Task: estimate the r2SCAN+rVV10 result for a rearranged form of fluorinated hexagonal La₂O₃(0001), with F, after adsorbing 3.3 HF per nm² (1.20 nm² cell) (remark: a rebuilt layer, which a real surface needn't reach; from a provisional projection).
Answer: ⟨ICOHP⟩ of F–La bonds for an added F atom bound to 3 La with at least one of them over 0.6 Å higher than itself -2.86 eV and mean ICOBI per F–La bond for added F coordinated to 3 La and lying more than 0.6 Å below at least one of them 0.31

Q: What does DD-PBE0 on HSE06 geometries give for mercury replacing germanium (Hg_Ge) in rutile GeO₂ (space group P4₂/mnm) (charge +1, spin 1/2, about D2h symmetry)?
A: The sum of Ge atomic spin populations is 0.00 electrons, the sum of Hg atomic spin populations is 0.23 electrons and the sum of O atomic spin populations is 0.76 electrons.

Q: What does rev-vdW-DF2 give for a bilayer of GaSe-type GaInSe2 (Se-In-Ga-Se from the bottom) on GaSe-type GaInSe2 (Se-Ga-In-Se from the bottom) in AbbA BccB stacking (sites lettered from the bottom, anions in capitals) (remark: not checked against measurements)?
A: The electrostatic potential offset between vacuum plateaus (top minus bottom) is -12.7 mV, the interlayer shear frequency ω_S in the rigid-layer model is 12.5 cm⁻¹, the LB mode frequency (rigid-layer approximation) is 23.8 cm⁻¹ and the average electrostatic potential at the top-layer atoms relative to the bottom-layer atoms is -13.2 mV.

Task: estimate the r2SCAN+rVV10 on r2SCAN geometries result for one impact of a neutral 15 eV Ar atom on clean Si(100)-p(2×2) asymmetric-dimer surface after addition of 13.5 F/nm² (incident along the normal, aimed at a point 0.1 Å from the middle of the widest gap between the top atoms, on a line that passes 1.44 Å from F 0.5 Å below the top and 0.89 Å from Si 3.5 Å below the top, slab at 0 K, at the moment of the greatest force on the projectile) (remark: not checked against measurements; one trajectory, not a mean).
Answer: potential energy with respect to the substrate at rest and the projectile at infinite separation 9.79 eV

Task: estimate the HSE06 ΔSCF on r2SCAN geometries result for an In atom (with a share of the trapped electrons; neighbours O at 2.10, 2.13, 2.17 and 2.24 Å; nearest metal In at 2.99 Å; 2.02 Å from the defect) at an O vacancy (charge 0; the missing O was bonded to 3 In; nearest metals In at 1.7 Å, In at 2.0 Å, In at 2.2 Å, In at 3.2 Å and In at 3.3 Å) in amorphous In-Ga oxide (In:Ga = 2:1) (remark: not checked against measurements; a learned potential made the glass).
Answer: In 3d core-level shift (CLS) from the mean In binding energy in the pristine film 0.03 eV

Task: estimate the HSE06 hybrid DFT result for an aluminum–vacancy defect pair (Al_Ga–Va_Ga) in GaN (net spin 3 μB at charge 0 and 2 μB at charge -1) (remark: the spin is unsure; such barriers missed their lab check, and real ones can be far lower).
Answer: classical barrier for hole capture at charge state -1 (configuration-coordinate diagram) 0.71 eV and Marcus barrier for hole capture in charge state -1 0.45 eV

Q: What does DD-PBE0 on HSE06 geometries give for a germanium–niobium defect pair (Ge_Zr–Nb_Zr) in baddeleyite (ZrO₂) (charge 0, spin 1/2, about C1 symmetry, nucleus: Nb with 7 O at 1.94 to 2.30 Å, part of the defect, 3.88 Å from the atom with the most spin) (remark: not checked against measurements; this charge is never the stable one)?
A: The nuclear quadrupole coupling constant for niobium-93 is -75.2 MHz.

Q: What does r2SCAN molecular dynamics give for one impact of a neutral 15 eV Ar atom on Mo(110) covered by a half-monolayer O adlayer in threefold hollows, (2×1) periodicity (incident along the normal, aimed at a point 0.1 Å from the middle of the widest gap between the top atoms, on a line that passes 1.57 Å from Mo 0.1 Å below the top and 1.60 Å from Mo 0.1 Å below the top, slab at 0 K) (remark: not checked against measurements; one trajectory, not a mean)?
A: The number of unhealed bond breaks in the slab is 0.00.

Q: What does ωB97X-D3(BJ) give for the protonolysis reaction W(NH₂)₃Cl₃(g) + NH₃(g) → W(NH₂)₄Cl₂(g) + HCl(g)?
A: The ΔS_TS (298 K, 1 bar, singlet, step 2 of 2, vs. separated reactants) is -132.2 J/(mol K) and the ΔE_ZPE (separated reactants → transition state of singlet step 2 of 2) is -4.0 kJ mol⁻¹.

Task: estimate the B3LYP-D4/C-PCM result for the first intermediate of hydrolysis of the Si-O bond of the SiO₂ cluster model Si(OH)₂F-OSiH₃ in water (6 further explicit waters, in pure water, associative path; at this point: adduct).
Answer: length of the Si–O bond to the leaving group 1.652 Å

Task: estimate the rev-vdW-DF2 result for Al(CH3CH(CH2)CH3)3 adsorbed on Al/Ni-terminated NiAl(110) precovered with 1.8 dmap per nm² (1.64 nm² cell, dmap: 1-dimethylamino-2-propoxide) (remark: this method missed its lab check on clean surfaces).
Answer: binding energy to the surface (negative if bound) -0.68 eV

Task: estimate the rev-vdW-DF2 result for the band of the bend of CH bonded to two C and Ru (mixed with the skeletal bend at CH bonded to two C and Ru; the 4th highest in wavenumber of 4 such; 6 modes per cell) at the reacting site after the step N-H* + Ru(EtCp)(dmpd) → N-Ru(EtCp)* + Hdmpd (dmpd = 2,4-dimethylpentadienyl) on β-Si₃N₄(0001) with 6.0 NH₂/nm² and 6.0 NH/nm² (1.5 nm² cell) (remark: not checked against measurements; the product may have lower forms).
Answer: infrared band strength per cell for out-of-plane polarisation 31 km/mol